Simulation summary

We ran PBEsol+SOC on the Hf-Ti-Zn compound HfTi3Zn2 (P-3m1, no. 164) and found that its density of states within about 0.2 eV of the Fermi level is 1.472 states/eV per atom, its largest spin moment on one atom is 0.367 μB and its largest orbital moment on one atom, in size is 0.007 μB.
We ran GGA-PBEsol on CdZn4STe4 (I-4, no. 82) (remark: doubtful) and found that its static permittivity is 11.6.